First-principles data

formula	space group	functional	density of electronic states g(E) within roughly 0.2 eV on either side of the Fermi level [states/eV per atom]
AuZn₅Ga₄	R3̄m	r²SCAN	0.287